When the etch reaction ScF3(s) + 3 Hacnac(g) → Sc(acnac)3(g) + 3 HF(g) (acnac = 4-iminopent-2-en-2-olate) of ScF3 (bulk) in Pm-3m is calculated with HSE06-D3(BJ)//r2SCAN+rVV10 (remark: only r2SCAN+rVV10 has a lab check's verdict), the net reaction energy per atom removed is 3.26 eV. We ran ωB97M-V//r2SCAN+rVV10 on the reaction Al* + 3 F* + 3 H(Me2amd)(g) → Al vacancy + Al(Me2amd)3(g) + 3 HF(g) (Me2amd = N,N'-dimethylacetamidinate) at a top Al atom (originally bonded to 6 F) on α-AlF3(01-12) at its sixfold-coordinated site (lateral cell area of 1.92 nm²) (remark: r2SCAN+rVV10 missed its lab check on which materials etch) and found that its net reaction energy per atom removed is 6.47 eV. When the reaction Hf* + 4 F* + 2 Hacnac(g) → Hf vacancy + HfF2(acnac)2(g) + 2 HF(g) (acnac = 4-iminopent-2-en-2-olate) at a top Hf atom (originally bonded to 6 F; already out on the surface, 6.3 Å from its lattice site) on F-covered monoclinic HfO2(-111), 18.3 F atoms/nm² (1.31 nm² cell of a rebuilt version of the surface) is calculated with rev-vdW-DF2//r2SCAN+rVV10 (remark: r2SCAN+rVV10 missed its lab check on which materials etch; the surface has many rebuilt forms, and lower ones may exist; the surface is metastable, as it has a lower form), the net reaction energy per atom removed is 1.96 eV. When the reaction Zn* + 2 F* + Al(CH3)3(g) → Zn vacancy + ZnF(CH3)(g) + AlF(CH3)2(g) at a top Zn atom (originally bonded to 5 F) on ZnF2 (101) (lateral cell area of 1.32 nm²) is calculated with ωB97M-V//r2SCAN+rVV10 (remark: r2SCAN+rVV10 missed its lab check on which materials etch), the net reaction energy per atom removed is 2.08 eV. When the reaction Mn* + 2 Cl* + 2 HNMe2(g) → Mn vacancy + Mn(NMe2)2(g) + 2 HCl(g) at a top Mn atom (originally bonded to 5 Cl) on MnCl2 (10-14) (lateral cell area of 1.58 nm²) is calculated with HSE06-D3(BJ)//r2SCAN+rVV10 (remark: r2SCAN+rVV10 missed its lab check on which materials etch), the net reaction energy per atom removed is 5.86 eV.